DFT results

Formula; Symmetry; System; Method; Remark; Result
Y₂NiZn₇; No. 115; point defect Ni_Zn× (site 1 of 5), 30-atom cell; DFT-r2SCAN; -; "avg. 1NN radial relaxation around the defect (+ outward, − inward) -0.060 angstrom; largest displacement of a host atom 0.141 angstrom"
YAl₄Sn; No. 216; point defect Y_Sn×, 48-atom cell; DFT-r2SCAN; -; "avg. 1NN radial relaxation around the defect (+ outward, − inward) 0.007 angstrom; largest displacement of a host atom 0.080 angstrom"
Ba₂Ga₇Sn; No. 115; point defect Vac_Ga× (site 3 of 5), 30-atom cell; DFT-r2SCAN; -; "avg. 1NN radial relaxation around the defect (+ outward, − inward) 0.166 angstrom; largest displacement of a host atom 0.195 angstrom"
Ti2RhNiSb2; R3m; neutral Ni vacancy, 24-atom cell; DFT-r2SCAN; -; "avg. 1NN radial relaxation around the defect (+ outward, − inward) -0.111 angstrom; largest displacement of a host atom 0.195 angstrom"
In₃PSb₂; No. 156; point defect P_In× (site 4 of 6), 36-atom cell; DFT-r2SCAN; -; "avg. 1NN radial relaxation around the defect (+ outward, − inward) -0.109 angstrom; largest displacement of a host atom 0.349 angstrom"
Pd₄Ge; No. 65; point defect Pd_Ge×, 30-atom cell; DFT-r2SCAN; -; "avg. 1NN radial relaxation around the defect (+ outward, − inward) 0.101 angstrom; largest displacement of a host atom 0.122 angstrom"
HfZr₃WC₅; No. 160; point defect Hf_Zr× (site 2 of 3), 30-atom cell; DFT-r2SCAN; -; avg. 1NN radial relaxation around the defect (+ outward, − inward) -0.016 angstrom
HfV₂Ga₄; No. 139; point defect Va_Hf×, 28-atom cell; DFT-r2SCAN; -; "avg. 1NN radial relaxation around the defect (+ outward, − inward) -0.357 angstrom; largest displacement of a host atom 0.357 angstrom"
InAl5As3Sb3; P3m1; neutral Al-on-Sb antisite (site 1 of 3), 36-atom cell; DFT-r2SCAN; -; "avg. 1NN radial relaxation around the defect (+ outward, − inward) -0.065 angstrom; largest displacement of a host atom 0.110 angstrom"
CaIn₆Ga; No. 123; point defect Vac_In× (site 2 of 2), 32-atom cell; DFT-r2SCAN; -; "avg. 1NN radial relaxation around the defect (+ outward, − inward) -0.077 angstrom; largest displacement of a host atom 0.227 angstrom"
Ca₂Pt₄CuSi₃; No. 115; point defect Ca_Si× (4-fold site), 30-atom cell; DFT-r2SCAN; -; "avg. 1NN radial relaxation around the defect (+ outward, − inward) 0.281 angstrom; largest displacement of a host atom 0.284 angstrom"
Mg3Zn8Ga; Cm; neutral Zn vacancy (site 5 of 6), 36-atom cell; DFT-PBEsol; -; "avg. 1NN radial relaxation around the defect (+ outward, − inward) -0.140 angstrom; largest displacement of a host atom 0.226 angstrom"
ordered BaIn₀.₅Ga₁.₅Ge₂; No. 115; point defect Vac_Ge× (site 3 of 3), 30-atom cell; DFT-r2SCAN; -; "avg. 1NN radial relaxation around the defect (+ outward, − inward) -0.265 angstrom; largest displacement of a host atom 0.500 angstrom"
Co₃Cu; No. 123; point defect Vac_Co× (next to 12 Co), 32-atom cell; DFT-PBEsol; -; "avg. 1NN radial relaxation around the defect (+ outward, − inward) -0.040 angstrom; largest displacement of a host atom 0.055 angstrom"
MnFe₃N₄; No. 121; point defect Fe_Mn×, 32-atom cell; DFT-r2SCAN; -; "avg. 1NN radial relaxation around the defect (+ outward, − inward) 0.013 angstrom; largest displacement of a host atom 0.019 angstrom"
Tl₂WCl₄Br₂; No. 12; point defect Vac_Tl×, 36-atom cell; DFT-r2SCAN; -; "avg. 1NN radial relaxation around the defect (+ outward, − inward) 0.037 angstrom; largest displacement of a host atom 0.087 angstrom"
Ga₂AlAs₃; No. 146; point defect Vac_As× (site 2 of 4), 48-atom cell; DFT-r2SCAN; -; "avg. 1NN radial relaxation around the defect (+ outward, − inward) -0.236 angstrom; largest displacement of a host atom 0.528 angstrom"
Sr₈Pd₅Au; No. 82; point defect Vac_Sr× (next to 3 Pd), 28-atom cell; DFT-r2SCAN; doubtful: the cell, or its vacuum, may be too small for this result; "avg. 1NN radial relaxation around the defect (+ outward, − inward) 0.775 angstrom; largest displacement of a host atom 1.113 angstrom"
ordered In₀.₁₂₅Ga₀.₆₂₅Al₀.₂₅As; No. 160; point defect Vac_As× (site 5 of 8), 48-atom cell; DFT-r2SCAN; -; "avg. 1NN radial relaxation around the defect (+ outward, − inward) -0.340 angstrom; largest displacement of a host atom 0.475 angstrom"
TiNb₅C₃; No. 146; point defect Vac_Nb× (site 3 of 3), 36-atom cell; DFT-r2SCAN; -; "avg. 1NN radial relaxation around the defect (+ outward, − inward) 0.072 angstrom; largest displacement of a host atom 0.091 angstrom"
SrPd₆Sb₄; No. 187; point defect Pd_Sb× (9-fold site), 33-atom cell; DFT-r2SCAN; -; "avg. 1NN radial relaxation around the defect (+ outward, − inward) 0.069 angstrom; largest displacement of a host atom 0.084 angstrom"
Ti₃VGe₄Si₄; No. 5; point defect Si_Ge× (next to 3 Ge, 2 Si, 2 Ti and 3 V), 36-atom cell; DFT-r2SCAN; -; "avg. 1NN radial relaxation around the defect (+ outward, − inward) -0.028 angstrom; largest displacement of a host atom 0.044 angstrom"
Ti2NbSn; Ama2; neutral Sn-on-Ti antisite (site 2 of 2), 32-atom cell; DFT-r2SCAN; -; "avg. 1NN radial relaxation around the defect (+ outward, − inward) 0.043 angstrom; largest displacement of a host atom 0.158 angstrom"
Ga₃Al₄As₇; No. 146; point defect Vac_As× (site 3 of 3), 28-atom cell; DFT-r2SCAN; -; "avg. 1NN radial relaxation around the defect (+ outward, − inward) -0.231 angstrom; largest displacement of a host atom 0.249 angstrom"